Calculated properties

Al self-diffusion in the Σ5 (310)[001] symmetric tilt GB of fcc Al; RPBE (remark: the same calculation in r2SCAN missed its lab check); formation energy of the Al vacancy 0.54 eV; formation energy of the Al self-interstitial 0.36 eV